Computed values

formula, space group, functional, remark, mixing energy relative to CdSe and CdO in the P63mc structure [meV per atom]
Cd2OSe, No. 8, GGA-PBEsol, doubtful: the cell and its end members may not have kept one structure, 78.08